Simulation summary

ferroelectric orthorhombic HfO2, La substitutional on Hf next to interstitial H (La_{Hf}–H_{i}), charge 0, C1 symmetry, atom: the defect's H, with 1 O, 2 Hf and 1 La as neighbours; DFT-r2SCAN; H···O distance to the nearest acceptor that the O–H bond points toward: 1.91 Å; R(O···O) to the nearest acceptor faced by the O–H group: 2.62 Å; ∠O–H···O (nearest acceptor faced by O–H): 127 °